Within r2SCAN meta-GGA, rock-salt EuO is found to have an electrons per atom (filled shells, Eu 5d) of 1.1, a band centre from the Fermi level (filled shells, Eu 5d) of -4.35 eV, an electrons per atom (filled shells, Eu 4f) of 6.8, a band centre from the Fermi level (filled shells, Eu 4f) of -0.40 eV, an electrons per atom (filled shells, O 2p) of 4.8 and a band centre from the Fermi level (filled shells, O 2p) of -4.88 eV.
Within r2SCAN meta-GGA, RuY2Zn6 in P-3m1, no. 164 is found to have an interband ε2 (0.5 eV) of 56, an interband ε2 (0.75 eV) of 43, an interband ε2 (1 eV) of 39, an interband ε2 (1.25 eV) of 29, an interband ε2 (1.5 eV) of 25 and an interband ε2 (2 eV) of 26.
IrLa4PSe2 in P2/m, no. 10 was studied in r2SCAN+rVV10, where its field gradient Vzz (P) equals -1.64 ×10²¹ V/m² and its field gradient's asymmetry (P) equals 0.61.
Ru3Sc2Zr in P-3m1, no. 164 was studied in r2SCAN meta-GGA, where its mean Bader charge (Sc) equals 1.50 e, its mean Bader charge (Zr) equals 1.48 e and its mean Bader charge (Ru) equals -1.49 e.
Within r2SCAN meta-GGA, BiCdO3 in R3, no. 146 is found to have a distance to the next valence band of 0.96 eV.
Within r2SCAN+rVV10, C18H32Cl2CoN12O4 in P-1, no. 2 is found to have an elastic constant (C24) of -1.3 GPa, an elastic constant (C25) of -2.7 GPa, an elastic constant (C26) of -1.3 GPa, an elastic constant (C34) of -1.7 GPa, an elastic constant (C35) of 1.1 GPa and an elastic constant (C36) of -1.3 GPa.
ClCsEuI2 in P4/mbm, no. 127 was studied in r2SCAN+rVV10, where its largest spin moment within a sphere equals 6.84 μB, its mean spin splitting in the top 1 eV of filled states equals 0.000 eV, its mean spin splitting in the bottom 1 eV of empty states equals 0.002 eV and its best other order less best altermagnet equals 0.1 meV per magnetic atom.
TlP2 in P21/c was studied in r2SCAN+rVV10, where its mean Bader charge (Tl) equals 0.36 e and its mean Bader charge (P) equals -0.18 e.
Within r2SCAN+rVV10, Cs2Gd6N2Te7 in C2/m is found to have a field gradient Vzz (Cs) of 6.41 ×10²¹ V/m², a field gradient's asymmetry (Cs) of 0.35, a quadrupole coupling size (Cs) of 0.531 MHz, a highest NQR line (Cs) of 0.112 MHz, a field gradient Vzz (N) of 1.61 ×10²¹ V/m² and a field gradient's asymmetry (N) of 0.97.
EuO6PdTe in P312, no. 149 was studied in r2SCAN meta-GGA, where its interband ε2 (3 eV) equals 2.4 and its interband ε2 (5 eV) equals 4.9.
Within r2SCAN meta-GGA, N2SbSc3 in P63/mmc, no. 194 is found to have an interband ε2 (0.5 eV) of 24, an interband ε2 (0.75 eV) of 33, an interband ε2 (1 eV) of 38, an interband ε2 (1.25 eV) of 33, an interband ε2 (1.5 eV) of 17 and an interband ε2 (2 eV) of 9.1.
GdNaO4Ti in P4/nmm, no. 129 was studied in r2SCAN meta-GGA, where its energy above hull equals 21 meV/atom, its cohesive energy equals 6.24 eV/atom and its density equals 5.53 g/cm³.